Compound & Space group & Case & Theory & Result \\
\hline
Zr4MoC4 & I4/m & - & DFT-r2SCAN & heat of formation -0.82 eV per atom \\
CaGdIrPt & Amm2 & - & DFT-PBEsol & atomic volume 21.6 Å³ per atom \\
K2Au & P6/mmm & lattice parameters set to K2Cu values & DFT-HSE06 & calculated band gap E_g 0.00 eV \\
Sr2GeO2Te2 & C2/m & - & DFT-HSE06 & a-axis lattice constant 11.92 Å; unit-cell parameter b 4.098 Å; cell parameter along the c axis 7.738 Å; mass per unit volume 5.478 g/cm3; ⟨d_NN⟩ 2.315 Å; conventional-cell β 120.9 deg \\